Formula; Space group; Case; lab value; Method; Result
Mg3Rh2Sb4; Cc; -; -; r2SCAN+rVV10; V/N 22.3 Å3/atom
Cu₂₀Fe₂O₁₃; #5; -; -; r2SCAN+U; "density 5.69 g/cm^3; formation energy with respect to competing phases 40 meV/atom"
Sc2Re; P-3; -; -; DFT (r2SCAN); ΔEf -0.13 eV/atom
La₂Fe₄AlSi₃; #38; -; -; DFT (r2SCAN); "density 5.70 g/cm^3; formation energy with respect to competing phases 118 meV/atom; crystal binding energy relative to isolated atoms 4.79 eV/atom; total DOS at the Fermi energy 0.58 per eV per atom"
Sr4ZnN3; C2/m; no spin; -; DFT (r2SCAN); ΔEf -0.70 eV/atom
LaBi5O9; Cm; -; -; G₀W₀@r2SCAN (with r2SCAN's spin-orbit coupling added); "theoretical smallest direct gap from G0W0 with spin-orbit coupling 2.15 eV; theoretical energy difference between the lowest direct and fundamental quasiparticle gaps (G₀W₀ including spin–orbit coupling) 0.02 eV"
SrRu₂Si; #11; -; -; DFT (r2SCAN); V/N 22.1 Å3/atom
ReCo₂Ir; #63; -; -; DFT (r2SCAN); "density 16.61 g/cm^3; formation energy with respect to competing phases 152 meV/atom; crystal binding energy relative to isolated atoms 6.04 eV/atom; total DOS at the Fermi energy 0.76 per eV per atom"
Ba₂Sr₂BeO₅; #63; -; -; DFT (r2SCAN); ΔEf -2.84 eV/atom
Pb3Ni3O11; Pn-3; (111) surface, no spin; -; DFT (r2SCAN); γ_surf 1.26 J/m^2
MgCrSi; #129; -; -; DFT (r2SCAN); "shear modulus 50 GPa; tensile modulus 124 GPa"
CoPd₃S; #167; -; -; DFT (PBEsol); "density 10.21 g/cm^3; formation energy with respect to competing phases 101 meV/atom; total DOS at the Fermi energy 0.90 per eV per atom"
WSi; #62; -; -; DFT (r2SCAN); "density 11.73 g/cm^3; crystal binding energy relative to isolated atoms 6.44 eV/atom; total DOS at the Fermi energy 0.229 per eV per atom"
ordered Ge₀.₂₅Si₀.₇₅; #166; -; -; DFT (r2SCAN); "density 3.14 g/cm^3; formation energy with respect to competing phases 7 meV/atom; crystal binding energy relative to isolated atoms 4.46 eV/atom"
FeIn2SiSe6; C2/c; -; -; r2SCAN+rVV10; total magnetic moment per atom 0.00 Bohr magnetons per atom
CaNb₆Ga; #129; -; -; DFT (r2SCAN); "density 7.06 g/cm^3; formation energy with respect to competing phases 47 meV/atom; crystal binding energy relative to isolated atoms 5.54 eV/atom; total DOS at the Fermi energy 1.09 per eV per atom"
ε-NbN; P63/mmc; (10-11) surface; NbN (phase not stated): work function = 3.92 eV; DFT (r2SCAN); workfunction 3.95 eV
TiMnCo₄Ge₂; #38; no spin; -; DFT (r2SCAN); "density 8.70 g/cm^3; crystal binding energy relative to isolated atoms 4.30 eV/atom; total DOS at the Fermi energy 1.151 per eV per atom"
Fe₃IrCd; #51; -; -; DFT (r2SCAN); V/N 14.2 Å3/atom
Mn2FeGa; P4/mmm; -; -; DFT (r2SCAN); "shear modulus 60 GPa; tensile modulus 150 GPa"
FeCoSi; #62; -; -; DFT (r2SCAN); K0 191 GPa
Hf4Ta3; P6/mmm; (10-11) surface; -; DFT (r2SCAN); γ_surf 1.95 J/m^2
NaCaCuCl₄; #62; -; -; DFT (r2SCAN); V/N 24.2 Å3/atom
CaSn₃Ta₂O₁₂; #13; -; -; r2SCAN+rVV10; theoretical electronic band gap 3.06 eV